| compound | case | method | remark | result |
|---|---|---|---|---|
| amorphous Ga<sub>2</sub>O<sub>3</sub> | Ga atom (bonded to 4 O at 1.84 to 1.87 Å), pristine structure from quench run 1 | r²SCAN | such values missed their lab check; a learned potential made the glass; the sign means little, as η is near 1 | ⁷¹Ga quadrupole coupling constant (C_Q) 13.0 MHz; asymmetry parameter of the nuclear quadrupole interaction 0.93 |
| rutile-phase TiO<sub>2</sub> containing 1 Ba in place of Ti and 1 vacant O site per 16 formula units | space group P1, fully optimized lattice, most stable atomic arrangement found | GGA-PBEsol | not checked against measurements; the rutile cell is partly reconstructed; the rutile cell can't hold a distortion that may lower it | calculated band-gap energy 2.19 eV |
| gas-phase ion-pair formation e⁻ + i-C3F7OCH3 → i-C3F7⁻ + OCH3⁺ (rearranged) + e⁻ | parent molecule: heptafluoroisopropyl methyl ether | ωB97M-V//ωB97X-D3(BJ) | not checked against measurements | thermochemical threshold E<sub>th</sub>(0 K) 8.49 eV |
| hydrogen interstitial defect in a-Ga-Zn-O, Ga/Zn = 1/5 | charge state q = -1, hydroxyl with r(O–Zn) = 2.07, 2.07, 2.11 Å and r(H···O) = 2.1 Å to the next O | r²SCAN | a learned potential made the glass; this method's wavenumbers just missed their lab check | harmonic vibrational frequency of the O-H stretch 3654 cm-1; r(O–H) 0.969 Å; Bader charge of H 0.57 e |
| Ga vacancy near the interface of Al2O3 on GaN(0001) | 0.8 Å inside GaN from its Ga-polar (0001) interface with Al<sub>2</sub>O<sub>3</sub> (interface 1), bonded to 3 N and 1 O | r²SCAN | one site in one model; includes a wider rearrangement of the stack; not converged with the cell's size; the same calculation in HSE06 missed its lab check | effective correlation energy U_eff at charge state -2 0.47 eV |
| a-In–Ga–Zn–O with cation ratio In:Ga:Zn = 1:3:6 | Zn atom (bonded to 4 O; 3.28 Å from the defect) at interstitial H (charge -1; as H on metal; nearest metals Ga at 1.6 Å, Zn at 2.0 Å, Zn at 2.1 Å, Zn at 3.2 Å and Zn at 3.3 Å) | r²SCAN | not checked against measurements; a learned potential made the glass; usually not the lowest form at this charge; without the cell's charged background, about 0.2 eV higher per unit of positive charge; with the core hole its sign may differ | Zn 1s XPS binding energy shift (initial-state approximation) referenced to the mean of all Zn sites in the defect-free film -0.57 eV; Zn 1s BE shift (initial state only, same atom, defective minus pristine) -0.26 eV |
| the reaction H2O* + Br* → HBr* + OH* on Mo(321) | - | harmonic transition-state theory on r²SCAN+rVV10//rev-vdW-DF2 | the same calculation in rev-vdW-DF2 missed its lab check on barriers | log10(k<sub>f</sub>/s⁻¹) at 200 °C, per site at unit coverages 0.4; log10(k<sub>f</sub>/s⁻¹) at 300 °C, per site at unit coverages 2.4; log10(k<sub>f</sub>/s⁻¹) at 400 °C, per site at unit coverages 3.8; log10 of the reverse rate coefficient in s⁻¹ per surface site at 300 °C, for unit coverages of the reacting species 11.2 |
| amorphous In-Zn oxide (In:Zn = 1:2) | O atom (bonded to 2 In and 3 Zn; 3.88 Å from the defect) at interstitial H (charge -1; as a hydroxyl; nearest metals In at 2.6 Å, Zn at 2.7 Å, In at 2.8 Å, Zn at 2.8 Å and Zn at 2.9 Å) | r²SCAN | such values missed their lab check; a learned potential made the glass; metals trap two of the electrons, and in HSE06 such forms are almost never as stable as charge +1; includes a lasting rearrangement of the glass | C_Q (e²qQ/h) of ¹⁷O -3.18 MHz; asymmetry parameter of the nuclear quadrupole interaction 0.74 |
| double Se vacancy on adjacent sites, one on each face of the sheet, in unsupported monolayer 1T-ZrSe<sub>2</sub> | - | HSE | depends on the cell's size; the same atoms are lower as another defect; not checked against measurements | binding energy (positive means attraction) for neutral defects -0.63 eV |
| LaF3(0001) | reaction La* + 3 F* + 2 CH3COOH(g) → La vacancy + LaF(CH3COO)2(g) + 2 HF(g) at a top La atom (originally bonded to 9 F), 1.33 nm² cell | r²SCAN+rVV10 | this method missed its lab check on which materials etch | net reaction energy per atom removed 6.00 eV |
| a-InGaZnO<sub>4</sub> (cooling rate 3 K/ps) | O atom (neighbours Ga at 1.90 Å (which has 4 O), Ga at 2.03 Å (5 O), In at 2.11 Å (4 O)), no defects, quench #1, broadening = 1 eV, energy calibrated to expt. ZnO peak | r²SCAN with half a core hole | not checked against measurements; a learned potential made the glass | oxygen K-edge photoabsorption cross section at peak 1 of 3 0.88 Mb; peak absorption cross section at the oxygen K edge (2nd peak out of 3) 1.45 Mb; maximum cross-section of the 3rd of 3 peaks in the O K-edge absorption spectrum 1.04 Mb |
| amorphous ternary oxide containing indium and zinc in a mole ratio of 1 to 3 | O atom (bonded to 2 In and 1 Zn; 3.27 Å from the defect) at interstitial H (charge -1; as a hydroxyl; nearest metals Zn at 2.2 Å, In at 2.4 Å, Zn at 2.5 Å, In at 2.6 Å and Zn at 2.6 Å) | LAK on r²SCAN geometries | such values missed their lab check; a learned potential made the glass; it may ionize in a larger cell; metals trap two of the electrons, and in HSE06 such forms are almost never as stable as charge +1; includes a lasting rearrangement of the glass | C_Q (e²qQ/h) of ¹⁷O 4.94 MHz |